DFT results

| Compound | Case | Functional | Remark | Algebraically smallest eigenvalue of P_ij, the elastic dipole tensor, in the +2 charge state with E_F at the valence-band edge (positive if the crystal expands) [eV] | Intermediate principal component of the defect elastic dipole in charge state +2, Fermi energy at the valence-band maximum, positive for a defect that expands the host [eV] | Largest principal value of the elastic dipole tensor in charge state +2 with the Fermi level at the VBM (positive for lattice expansion) [eV] |
|---|---|---|---|---|---|---|
| monoclinic HfO2 | cobalt interstitial, ground-state configuration in each charge state | HSE06 | the supercell may bias an open shell's anisotropy; not checked against measurements | 1.0 | 7.9 | 13.1 |